First-principles data

Formula, Symmetry, Case, Method, Remark, Result
amorphous phase of In-Ga-Zn-O with 1:3:2 cation stoichiometry, -, "Zn atom (bonded to 4 O; 3.20 Å from the defect) at an O vacancy (charge +2; the missing O was bonded to 2 In and 1 Ga; nearest metals In at 2.2 Å, Ga at 2.8 Å, In at 3.0 Å, Zn at 3.2 Å and Ga at 3.3 Å)", HSE06 on r²SCAN geometries, such values missed their lab check; a learned potential made the glass, electric quadrupole interaction constant C_Q(⁶⁷Zn) 31.0 MHz
*Mo(CH2CHCHCH2)3 → *Mo(CH2CHCHCH2)2 + *CH2CHCHCH2 on Mo(110) (CH2CHCHCH2 precoverage 1.7 nm⁻²), -, surface cell area 1.75 nm², harmonic transition-state theory on rev-vdW-DF2, "this method missed its lab check on clean surfaces' barriers; the barrier may be far too high, as the path may not begin at the reactant's lowest pose; a lower path, on which other bonds change too, may exist; only an estimate, as no saddle converged; may be too fast, as any rise to the separated fragments isn't counted", log10 of the forward rate coefficient in s⁻¹ at 200 °C -12.4; log10 of the forward rate coefficient in s⁻¹ at 300 °C -7.8; log10 of the forward rate coefficient in s⁻¹ at 400 °C -4.5
cubic diamond (C), -, "complex of a substitutional Be atom and a substitutional Mg atom (Be(C)–Mg(C)), charge 0, spin 1, about C3v symmetry, nucleus: C with 4 C at 1.49 to 1.55 Å, 1.49 Å from the atom with the most spin, mean of 3 alike", PBEsol on HSE06 geometries, -, ¹³C isotropic hyperfine parameter a_iso -5.79 MHz; dipolar ¹³C hyperfine coupling constant T (A∥ = a_iso + 2T) 0.80 MHz; atomic spin population (Voronoi partitioning) 0.004 electrons
monoclinic ZrO2, -, "complex of a F dopant on an O site and a Mg dopant on a Zr site (F(O)–Mg(Zr)), charge 0, spin 1/2, on the O site with 3 Zr at a mean 2.09 Å, about C1 symmetry, nucleus: Zr with 7 O at 2.05 to 2.25 Å, 2.25 Å from the atom with the most spin", PBEsol on HSE06 geometries, this charge is never the stable one, quadrupolar coupling constant of ⁹¹Zr -26.5 MHz; atomic spin population (Voronoi partitioning) -0.011 electrons
α-quartz SiO2, #154, "complex of a Ge dopant on a Si site and a vacant O site (Ge(Si)–Va(O)), net magnetization 1 μB (q = +1), 0 μB (q = 0), metastable geometry for q = 0", HSE06 + one-dimensional multiphonon theory, "one charge is never the lowest (negative U); other routes probably dominate; such values missed their lab check badly, and real capture can be far faster", "direct multiphonon electron capture cross-section at 300 K, charge state +1 5.4e-23 cm²; direct multiphonon electron capture cross-section at 150 K, charge state +1 3.5e-24 cm²; direct multiphonon electron capture cross-section at 450 K, charge state +1 9.9e-22 cm²; direct multiphonon rate coefficient for electron capture at T = 300 K into the defect with initial charge q = +1 9e-16 cm³/s; local Arrhenius activation energy of the electron-capture cross-section σ_n at about 300 K, trap charge +1 before capture 0.16 eV"
polar orthorhombic (Pca21) ZrO2 with Ga on 6.25% of the cation sites and compensating vacancies on 1.56% of the O sites, -, "(111) film biaxially strained by 0%, one Zr30Ga2O63 SQS, P reversal in 32 f.u., lowest path found, path unconstrained", HSE06 on r²SCAN+rVV10 geometries, -, calculated electronic band gap (at the transition state) 5.11 eV
N at the Σ5 (310)[001] symmetric tilt grain boundary in bcc W, -, "interstitial, 1.26 solute atoms/nm²", PBEsol with spin–orbit coupling + Landauer transport, the same calculation in r2SCAN missed its lab check on pure metals' clean boundaries; may not be converged, "added area-specific resistance vs. the undoped boundary 0.1 fΩ m²; specific resistance 1.35 fΩ m²; ⟨R⟩, average electron reflection probability 52.0 %; Landauer conductance per unit area 0.3867 ×10¹⁵ S/m²"
polar orthorhombic (Pca21) HfO2 with Y on 12.5% of the cation sites and compensating vacancies on 3.12% of the O sites, -, "(111) film biaxially strained by +2%, one Hf28Y4O62 SQS, P reversal in 32 f.u., lowest path found, path unconstrained", HSE06 on r²SCAN+rVV10 geometries, not checked against measurements, energy barrier for polarization reversal 27.6 meV per formula unit
reaction Ir(cyclo[CCH2CH2CHCHCH2CH2CH])* → Ir* + cyclo[CCH2CH2CHCHCH2CH2CH]* on Ir(211) precovered with 3.7 O per nm², -, surface cell area 1.09 nm², r²SCAN+rVV10//rev-vdW-DF2, this method puts whole depositions too far uphill, "reaction energy relative to isolated adsorbed species, without coadsorbate interactions 0.91 eV"
unsupported 4-cation-layer slab model of the rutile (P42/mnm) TiO2 (110) surface, -, "2×1, N-substituted faces, 1 × (2 N in place of 3 O) on each side per 38 Å² cell", HSE06 on r²SCAN+rVV10 geometries, this method missed its lab check; the k-mesh can miss a band edge, mean bulk-based ionization potential (IP) of the top and bottom surfaces 7.21 eV
amorphous phase of In-Ga-Zn-O with 1:1:2 cation stoichiometry, -, "O atom (bonded to 1 Ga and 3 Zn; 2.55 Å from the defect) at an O vacancy with one H 2.1 Å away (charge -1; as H on metal; the missing O was bonded to 1 Ga and 3 Zn; the metals nearest to the vacant site are Ga at 1.5 Å, Zn at 1.7 Å, Zn at 1.8 Å, Zn at 2.0 Å and Zn at 3.3 Å)", r2SCAN, "not checked against measurements; a learned potential made the glass; it may ionize in a larger cell; metals trap two of the electrons, and in HSE06 such forms are almost never as stable as charge +1; without the cell's charged background, about 0.2 eV higher per unit of positive charge; with the core hole its sign may differ", initial-state ΔBE(O 1s) vs. the O mean in the defect-free film 0.24 eV; initial-state O 1s core-level shift (CLS) from the same atom's binding energy in the pristine structure -0.31 eV
bulk BP (F-43m) in which 1.56% of the phosphorus sites are occupied by sulfur (impurity density 6.7×10²⁰ cm⁻³), -, "periodic dopants in the neutral charge state, lattice vectors of the r2SCAN-relaxed undoped host, spin-orbit effects omitted", LAK on r²SCAN geometries, the same calculation in HSE06 missed its lab check, calculated doping-induced band gap change between the host-like band edges -0.024 eV
germanium dangling bond with three silicon neighbors near the interface between SiO2 and relaxed Si0.75Ge0.25(001), -, "0.5 Å into the Si0.75Ge0.25 from interface 2, total charge +1, reaction: Ge-H + H in a bond of the channel → bare Ge + H2", HSE06, one path at one site in one model; may include a change elsewhere in the stack; this method missed its lab check, "energy of the transition state measured from the separated neutral dangling bond, H2 gas molecule and hole at the top of the Si0.75Ge0.25 valence band 0.97 eV; E_final − [E(isolated DB⁰) + E(H2, gas) + E(h⁺ at Si0.75Ge0.25 VBM)] 0.30 eV"
Si/Ti-terminated TiSi(210) with one Si atom 3.4 Å below the surface replaced by In, -, setting with a > c > b, RPBE on rescaled rev-vdW-DF2 geometries, the same calculation in rev-vdW-DF2 missed its lab check on pure metals, "substitution energy of In for Si (In referenced to gas-phase InH3 minus 3/2 H2, Si to solid Si) 0.81 eV; energy of the impurity at this site relative to the same kind of site 5.0 Å deep (negative means more stable here) 0.13 eV"
HfO2-covered Ge(001), -, O atom (bonded to 3 Hf at 2.06 to 2.26 Å; 4.0 Å from the defect's centre; 3.0 Å into the amorphous HfO2 from the interface) at a Ge dangling bond (backed by three Ge) with added Cl (charge 0; 0.2 Å into the amorphous HfO2 from the interface) in a stack, HSE06 ΔSCF, atoms' shifts narrowly missed their lab check; one small model of the interface; includes a wider rearrangement of the stack, O 1s chemical shift relative to the same atom in the absence of the defect -0.29 eV
amorphous In-Zn oxide (In:Zn = 1:3), -, "In atom (with a share of the trapped electrons; neighbours O at 2.03, 2.17 and 2.18 Å; nearest metal Zn at 2.51 Å; 3.35 Å from the defect) at interstitial H (charge -1; as a hydroxyl; nearest metals Zn at 2.5 Å, Zn at 2.6 Å, Zn at 2.7 Å, Zn at 2.7 Å and In at 2.9 Å)", r2SCAN, "not checked against measurements; a learned potential made the glass; it may ionize in a larger cell; metals trap two of the electrons, and in HSE06 such forms are almost never as stable as charge +1; includes a lasting rearrangement of the glass; without the cell's charged background, about 0.2 eV higher per unit of positive charge; with the core hole its sign may differ", initial-state ΔBE(In 1s) vs. the In mean in the defect-free film 0.08 eV; initial-state In 1s core-level shift (CLS) from the same atom's binding energy in the pristine structure -0.17 eV
zinc-blende ZnSe, F-43m, "B on Se's site, with the pure elements as reservoirs", HSE06, not checked against measurements, defect formation energy at the valence band maximum (q = +3) 3.84 eV
non-crystalline In-Zn oxide of metal composition In:Zn = 1:1, -, "In atom (bonded to 4 O and 1 H; to 5 O without the defect; 1.82 Å from the defect) at an O vacancy holding one H (charge +1; as H on metal; the missing O was bonded to 1 In and 2 Zn; nearest metals Zn at 1.8 Å, In at 2.1 Å, Zn at 2.4 Å, Zn at 3.4 Å and Zn at 3.5 Å)", LAK on r²SCAN geometries, "such values missed their lab check, which had only other elements; a learned potential made the glass; the structure isn't a minimum in HSE06", quadrupole coupling constant C_Q of ¹¹⁵In 276 MHz
MoCl5 adsorbed on bare Ta(110), -, "coverage 0.81 per nm², intact", rev-vdW-DF2, "the same calculation in r2SCAN+rVV10 missed its lab check; at best metastable, as a reacted form is lower in r2SCAN+rVV10", "electronic adsorption energy ΔE_ads, exothermic negative -7.80 eV"
surface reaction SiClF3_ads → SiF3_ads + Cl_ads on NiSi(010) terminated by both Ni and Si atoms (axis convention b < a < c), -, -, harmonic transition-state theory on r²SCAN+rVV10//rev-vdW-DF2, the same calculation in rev-vdW-DF2 missed its lab check on barriers, log10 of the forward rate coefficient in s⁻¹ at 200 °C 7.6; log10 of the forward rate coefficient in s⁻¹ at 300 °C 8.4; log10 of the forward rate coefficient in s⁻¹ at 400 °C 8.9; log10 of the reverse reaction rate per site in s⁻¹ at unit coverages and 300 °C -1.5; log10 of the fraction of gas-phase collisions with the surface that lead to reaction at 300 °C -4.8
gaseous Sn(NMe2)2, -, name: bis(dimethylamido)tin, binary-encounter-Bethe (BEB) theory on G0W0 levels//ωB97X-D3(BJ), not checked against measurements, "k_iz (Maxwellian, T_e = 2 eV) 1.2e-15 m³/s; k_iz (Maxwellian, T_e = 3 eV) 7.1e-15 m³/s; k_iz (Maxwellian, T_e = 5 eV) 3.8e-14 m³/s; k_iz (Maxwellian, T_e = 10 eV) 1.7e-13 m³/s"
cubic Y2O3, -, "complex of a Ge dopant on an Y site and a vacant O site (Ge(Y)–Va(O)), charge -2, spin 1/2, on the Y site with 6 O at a mean 2.28 Å, about C1 symmetry, nucleus: O with 4 Y at 2.19 to 2.32 Å, 3.43 Å from the atom with the most spin", r²SCAN on HSE06 geometries, in a test radical the isotropic part was over 25% off the all-electron value, ¹⁷O Fermi contact term -11.4 MHz; A_dip(¹⁷O) (A∥ = A_iso + 2A_dip) -2.82 MHz
NiSi2, #225, "Pt dopant on a Ni site (Pt(Ni)), chemical potentials bounded by the elemental phases or spontaneous vacancy formation, competing compounds not considered", PBEsol on r²SCAN geometries, not checked against measurements, dissolution energy of Pt from bulk Pt (Ni-rich) 0.12 eV; dissolution energy of Pt from bulk Pt (Si-rich) -1.24 eV
reconstructed OH-terminated amorphous InGaZnO4 surface with 3.4 HCl/nm² added, -, "recoil ejection of Cl from the surface, T = 0 K, cell area A = 1.16 nm², E_recoil = 5.656 eV, outward and ⊥ surface, outermost Cl bound to 1 surface Zn, single trajectory", r²SCAN molecular dynamics, the fragment may still share charge with the slab where its flight was stopped; a learned potential made the glass, outward normal displacement of Cl at t = 89.8 fs 3.51 Å
Os, P63/mmc, Cr on Os's site, RPBE on r²SCAN geometries, -, atomic magnetic moment of chromium 0 μ_B
amorphous Si3N4 surface terminated with 4.3 NH2 and 4.3 NH per nm², -, "etch step (*N)3Si(NH2) + HCl(g) → (*N)3SiCl + NH3(g) (HCl replacing NH2), surface Si with pre-reaction bonds to N of 1.72, 1.75, 1.77 and 1.77 Å, of which the 1.72 Å one breaks, lateral cell area 1.16 nm²", r²SCAN+rVV10, "one patch of a glass that a learned potential made; one site of one small amorphous model; the saddle covers only a later part of the step; the surface is metastable, as it has a lower form", zero-point energy correction to the barrier relative to the adsorbed reactant -0.03 eV; zero-point vibrational energy (ZPVE) contribution to the transition state energy relative to isolated reactants 0.15 eV
CF2CCHC(CF2)OH* → CF2CCHC(CF2)O* + H* on θ-CuAl2(101) (Al/Cu-terminated), -, -, rev-vdW-DF2, -, "transition-state O–H bond length for the bond being broken 1.36 Å; absolute value of the transition-state imaginary frequency, frozen slab 1072 1/cm; net QTAIM charge on the adsorbate in the transition state -1.94 e; ZPE correction to the forward barrier -0.20 eV"
one additional S atom incorporated in an amorphous Ta2N matrix, -, "in one cell, at the highest saddle of the easiest endless path, with nearby atoms Ta 2.23, Ta 2.26, Ta 2.30, Ta 2.53, Ta 2.68 Å away", r2SCAN, "a learned potential made the glass; no mode is imaginary here, as the unstable one also moves the host", "vibrational frequency ν_min of S (lowest of 3 modes, fixed host) 236 1/cm; second-highest of the three vibrational frequencies of S in the frozen host 299 1/cm; S vib. freq. (highest of 3, fixed host) 572 1/cm"
monoclinic HfO2, #14, "complex of a Sr dopant on a Hf site and a Ti dopant on a Hf site (Sr(Hf)–Ti(Hf)), charge -1, spin 1/2, about C1 symmetry, nucleus: Ti with 6 O at 1.84 to 2.17 Å, part of the defect, 2.85 Å from the atom with the most spin", HSE06, this charge is never the stable one, atomic spin population (Voronoi partitioning) -0.018 electrons; integrated s spin density inside the atomic PAW sphere -0.001 electrons; net p-electron spin within the atom's projector augmented-wave sphere -0.001 electrons; integrated d spin density inside the atomic PAW sphere -0.017 electrons
MIM structure with a monoclinic ZrO2(010) dielectric and TiN(001) electrodes, -, added O atom (bonded to 5 Ti at 2.09 to 2.33 Å; in the electrode's outer plane) at O on N's site (in the electrode's outer plane) in a stack, PBEsol ΔSCF on r²SCAN geometries, "atoms' shifts narrowly missed their lab check; one small model of the interface; the stack has a lower, rebuilt form; the stack's own moments are left out; the oxide's binding energies are probably too high", "O 1s core-electron binding energy (CEBE) from the Fermi level, with one-line calibration to experiment 530.76 eV"
otherwise saturated H/Si(001)-(2×1) surface, -, "reaction Sb(CH3)3(g) → Sb(CH3)2* + CH3* (dissociative adsorption) at the two atoms of one dimer (bare Si and bare Si), 2.36 nm² supercell", HSE06-D3(BJ)//r²SCAN+rVV10 with a ωB97M-V cluster correction, r2SCAN+rVV10 missed its lab check on barriers, forward barrier from the adsorbed state 1.50 eV; ΔE_TS (vs. separated reactants) -0.10 eV; energy barrier in the reverse direction 3.06 eV
ZnO, #186, "Zn-site Sn at an a+c mixed threading dislocation (TMD), b = 1/3⟨11-23⟩, line direction [0001], slip plane (1-100), lowest-energy core found, one defect every 10.4 Å along the line", r2SCAN, this method missed its lab check in Si; may not be converged with the cell's size, "E_b to the dislocation (E_b > 0 attractive), E_F − E_VBM = 0.11 eV 1.22 eV; E_b to the dislocation (E_b > 0 attractive), E_F − E_VBM = 1.19 eV 1.22 eV"